| crystal | symmetry | theory | remark | mixing energy relative to FePb2TaO6 and FeGe2TaO6 in the Fm-3m structure [meV atom⁻¹] |
|---|---|---|---|---|
| FePbGeTaO6 | #216 | PBE | doubtful: the cell and its end members may not have kept one structure | 48.66 |